DFT results

compound & symmetry & case & method & remark & result \\
\hline
Sc_Hf near the a-HfO₂/a-SiO₂ interface & - & within a-HfO₂, 0.0 Å beyond interface 2, first shell of 7 O & DFT-HSE06 & one site in one model; shallow levels aren't counted; a charge that is stable in HSE06 wasn't tried in r2SCAN & equilibrium trap charge state with E_F at E_v of a-HfO₂ 1 e; stable charge q with the Fermi energy at the amorphous HfO₂ conduction-band edge -1 e \\
otherwise clean Si0.5Ge0.5(001)-2×1, strained to the lattice of Si (−2.0%) & - & reaction Ga(CH3)2* → GaCH3* + CH3* (decomposition of an adsorbed fragment; the group's CH3 moves to a surface Si atom that is three or more bonds from its site, and its Ga atom bonds to a surface Ge atom that is two bonds from its site) at the two atoms of one dimer (Si-Ga(CH3)2 and Si-CH3), 2.36 nm² cell & r2SCAN+rVV10 & a state with two lone dangling bonds may have a lower, spin-polarized form; one random arrangement of the alloy; the reference surface isn't in its lowest form; the reference surface relaxed to a lower form & d_C-Si (new bond, final state) 1.88 angstrom; d_Ga-Ge (new bond, final state) 2.51 angstrom \\
adsorbed AlCl₃ on RhAl(110) (mixed Al/Rh termination, Cl precoverage 5.9 nm⁻²) & - & slab cell with a surface area of 1.01 nm² & RPBE//rev-vdW-DF2 & the same calculation in rev-vdW-DF2 missed its lab check on clean surfaces; an adsorbed state may be short-lived & energy of adsorption (negative = exothermic) 0.52 eV \\
baddeleyite (ZrO₂) & - & C_O-Si_Zr pair, charge -1, spin 1/2, on the O site with 4 Zr at a mean 2.21 Å, about C1 symmetry, nucleus: Si with 3 O at 1.66 to 1.73 Å and 1 C at 1.86 Å, part of the defect, 1.86 Å from the atom with the most spin & r2SCAN on HSE06 geometries & this charge is never the stable one & spin density integrated over the atom's Voronoi cell 0.001 electrons \\
In segregated to the coincidence interface between Cu(111) and Al-terminated wurtzite AlN(0001) & - & 1 solute per 0.72 nm², 13:9 surface unit cell match, twist angle 13.9°, AlN strain -2.2% and -2.2% & RPBE & the same calculation in r2SCAN missed its lab check; an idealized interface, with no sites tried inside the AlN; the conductor would break within itself first & effect of solute on work of separation, per solute atom, Rice-Wang (positive = cohesion-enhancing, negative = embrittling), Cu-side fracture surface carrying the solute -0.78 eV \\
reaction hfac* → CHC(CF3)O* + CF3CO* on Rh(100) & - & hfac: hexafluoroacetylacetonate & rev-vdW-DF2 & not checked against measurements & reaction energy relative to isolated adsorbed species, without coadsorbate interactions -0.51 eV \\
the gas-phase dissociation MnCp(CO)(N2) → MnCp(CO) + N2 & - & - & B2GP-PLYP-D3(BJ)//ωB97X-D3(BJ) & not checked against measurements; a ground state's spin is unsure; spin-contaminated & BDE at 0 K 0.45 eV \\
reaction N2H4* → 2 NH2* on Ru(0001) precovered with 3.1 Me-amd per nm² & - & 1.59 nm² cell, Me-amd: N,N'-dimethylacetamidinate & RPBE//rev-vdW-DF2 & - & reverse barrier referenced to the products adsorbed separately 2.71 eV \\
bare (0001)-oriented rhenium surface & - & ordered monolayer of the amine C10H6F17N (R-NH2 → RNH2*, R = 1H,1H,2H,2H-perfluorodecyl), packing density 2.54 molecules/nm², 1 per supercell & rev-vdW-DF2 & - & number of gauche defects in the tails 0 per cell; average number of bonds between adsorbate and surface, N_b 1 per molecule; d(N_mol–Re_surf) 2.30 angstrom \\
gas-phase ion-pair formation e⁻ + Fe(C2Me2)(CO)4 → Fe(C2Me2)(CO)3⁻ + CO⁺ + e⁻ & - & C2Me2: 2-butyne & r2SCAN-D4//ωB97X-D3(BJ) & not checked against measurements; the double hybrid and the other functionals disagree & thermodynamic threshold energy at 0 K 13.01 eV \\
cubic Y2O3 & Ia-3 & Al on Y's site next to Si on Y's site, charge 0, spin 1/2, on the Y site with 6 O at a mean 2.28 Å and the Y site with 6 O at a mean 2.28 Å, about C1 symmetry, nucleus: Y with 6 O at 2.22 to 2.79 Å, 3.91 Å from the atom with the most spin & r2SCAN on HSE06 geometries & this charge is never the stable one & spin density integrated over the atom's Voronoi cell 0.211 electrons \\
amorphous SiO2 with 4.1 OH per nm² & - & band of the symmetric Si-C stretch of CH3 bonded to Si (mixed with the motion of the slab's own bonds; symmetric Si-O stretch of O bonded to two Si; one mode per cell) at the reacting site after the step O-H* + SiMe3(NMe2) → O-SiMe2(NMe2)* + CH4, 1.5 nm² cell & rev-vdW-DF2 & one small patch, and a learned potential made the glass; the product may have lower forms & average length of the stretching bonds 1.863 angstrom \\